DFT results

compound; space group; system; theory; remark; magnetic moment [μB per atom]
FeIr2Pt; -; (100) film, about 8 Å thick; r2SCAN; -; 0.99
NaTiS2; -; (11-20) film, about 10 Å thick, with Li for the outermost Na; LDA; -; 0.00
Sr4CrMoO8; Cmmm; -; PBEsol; -; 0.14
(110)-oriented Co2RuGeSi2 surface; No. 99; 4.1 Å slab; HSE06; -; 0.38
(001)-oriented Mn4UP2 surface; No. 136; 5.4 Å slab; PBEsol; doubtful; 0.89
(111)-oriented AuCu3-type GaPu3 surface; -; 5.1 Å slab; EV93; not the ground state; 4.62
VTaGe; No. 189; -; PBEsol; -; 0.33
AlCoRh2; No. 225; -; LDA; -; 0.74
Pt8Pd; -; (110) film, about 12 Å thick ({100} on the underlying cubic axes), with Ni for the outermost Pt; PBEsol; -; 0.50
GaAu2Mn; No. 225; -; PBEsol; -; 0.98
iron(II) sulfate; No. 31; -; GAM; not the ground state; 0.67
(11-20)-oriented RhTaBaO6 surface; No. 149; 7.9 Å slab; PBEsol; -; 0.07
MnPt6Ni5; P2/m; (001) surface, 19.4 Å film; r2SCAN; -; 0.88
AgPtY; -; (010)-oriented film, thickness t ≈ 14 Å (ordered-cell indices), Nd substitution at the outermost Y sites; PBEsol; -; 0.40
Al5Fe2Ti; No. 139; -; r2SCAN; -; 0.55
ULi2N2; No. 164; -; HSE06; -; 0.40
La2CoRhO6; R-3; (11-20) surface, 11.2 Å film; HSE06; -; 0.40
Mn; Pm-3n; (111) surface, 4.1 Å film; PBEsol; doubtful; 1.55
(11-20)-oriented AlCu4Ni2 surface; No. 160; 3.8 Å slab; r2SCAN; -; 0.19
vanadyl molybdate; No. 85; -; WC; doubtful; 0.09
(001)-oriented AlFe2 surface; No. 141; 16.7 Å slab; HSE06; -; 1.78
(11-20)-oriented PtGdP surface; No. 187; 6.2 Å slab; r2SCAN; -; 2.36
BaVS3; -; (110) film, about 11 Å thick, with O for the outermost S; r2SCAN; -; 0.20
CrCu2Cs2Te4; No. 12; -; r2SCAN; -; 0.31